Q: What does r2SCAN give for a pair made of P on the Si site and Ti on the Hf site (P<sub>Si</sub>–Ti<sub>Hf</sub>) in zircon-type hafnium silicate?
A: The (1+/0) CTL above the VBM is 3.00 eV, the acceptor ionization energy (0/1−) is 5.13 eV, the (1−/2−) CTL above the VBM is 4.99 eV and the (2−/3−) CTL above the VBM is 5.61 eV.

Q: What does DD-RSH-CAM give for S on the F site (S<sub>F</sub>) in Ag<sub>2</sub>HfF<sub>6</sub> in P-62m (site 3g at 0.66 0 0.5) (remark: further charges may be stable)?
A: The (1+/0) CTL above the VBM is 2.70 eV, the donor ionization energy (1+/0) is 4.55 eV, the acceptor ionization energy (0/1−) is 3.99 eV and the (0/1−) CTL below the CBM is 3.27 eV.

Task: estimate the r2SCAN+rVV10 with HSE06 band edges result for a Te-on-Zn antisite defect (Te<sub>Zn</sub>) in ordered ZnTe<sub>0.5</sub>Se<sub>0.5</sub> in P3m1 (site 1b at 1/3 2/3 0.47).
Answer: (2+/1+) CTL above the VBM 0.16 eV, (2+/1+) CTL below the CBM 1.34 eV, (1+/0) CTL above the VBM 0.58 eV, donor ionization energy (1+/0) 0.92 eV, acceptor ionization energy (0/1−) 1.00 eV and (0/1−) CTL below the CBM 0.50 eV

Task: estimate the HSE06 result for a Se vacancy defect (Vac<sub>Se</sub>) in ordered Cu<sub>3</sub>Ta<sub>0.5</sub>Nb<sub>0.5</sub>Se<sub>4</sub> in F-43m (site 16e at 0.62 0.62 0.62).
Answer: (1+/0) CTL above the VBM 0.83 eV, donor ionization energy (1+/0) 1.47 eV, acceptor ionization energy (0/1−) 2.20 eV and (0/1−) CTL below the CBM 0.10 eV

Q: What does HSE06 give for F on the S site (F<sub>S</sub>) in Cu<sub>2</sub>CdSiTe<sub>2</sub>S<sub>2</sub> in Fmm2?
A: The (1+/0) CTL above the VBM is 1.15 eV and the donor ionization energy (1+/0) is 0.02 eV.

Q: What does HSE06 give for an In-on-Se antisite defect (In<sub>Se</sub>) in BaIn<sub>2</sub>Se<sub>4</sub> in Fddd (site 32h at 0.02 0.09 0.75)?
A: The (3+/2+) CTL above the VBM is 0.79 eV, the (3+/2+) CTL below the CBM is 1.88 eV, the (2+/1+) CTL above the VBM is 0.83 eV and the (2+/1+) CTL below the CBM is 1.84 eV.

Task: estimate the r2SCAN with HSE06 band edges result for Mn on the Zn site (Mn<sub>Zn</sub>) in BaZn<sub>3</sub>V<sub>2</sub>O<sub>8</sub>(OH)<sub>2</sub> in R-3m (remark: further charges may be stable; By its imaginary polar vibration the perfect crystal would distort at 0 K, and these numbers are for the undistorted form).
Answer: (2+/1+) CTL above the VBM 1.88 eV, (2+/1+) CTL below the CBM 2.78 eV, (1+/0) CTL above the VBM 2.66 eV and donor ionization energy (1+/0) 1.99 eV

Task: estimate the r2SCAN+rVV10 with HSE06 band edges result for an In vacancy defect (Vac<sub>In</sub>) in InGeSe in R-3m (remark: further charges may be stable).
Answer: acceptor ionization energy (0/1−) 0.02 eV and (0/1−) CTL below the CBM 0.72 eV

Q: What does HSE06 give for interstitial La in LaSb3Te6 in P21/m?
A: The (3+/1+) CTL above the VBM is 0.44 eV and the (3+/1+) CTL below the CBM is 0.39 eV.

Q: What does r2SCAN with HSE06 band edges give for an O interstitial (O<sub>i</sub>) in TeSeO<sub>4</sub> in Cc (remark: further charges may be stable)?
A: The (0/2−) CTL above the VBM is 1.54 eV and the (0/2−) CTL below the CBM is 2.65 eV.

Task: estimate the r2SCAN with HSE06 band edges result for S vacancy in rock-salt CaS in Fm-3m (remark: further charges may be stable).
Answer: (2+/1+) CTL above the VBM 1.57 eV, (2+/1+) CTL below the CBM 1.84 eV, (1+/0) CTL above the VBM 2.79 eV and donor ionization energy (1+/0) 0.62 eV

Q: What does HSE06 give for F on O's site in Zn4V2O9 in P21 (site 2a at 0.01 0.18 0.08)?
A: The (1+/0) CTL above the VBM is 2.58 eV and the donor ionization energy (1+/0) is 1.41 eV.